Crystal  Symmetry  Method  Calculated bandgap [eV]
cubic Cs1 La1 Na1 O6 Ru1  F-43m, cubic  N12  0.00